First-principles data

Task: estimate the r2SCAN meta-GGA result for Sr3Ag2In3 (Cmcm).
Answer: shortest Ag–In bond length 2.86 Å, shortest Sr–Ag bond length 3.36 Å and shortest Sr–In bond length 3.39 Å

Q: What does r2SCAN meta-GGA give for Ru2 Ta3 W1 (P4/mmm)?
A: The shortest Ta–Ru bond length is 2.72 Å and the shortest Ta–W bond length is 2.74 Å.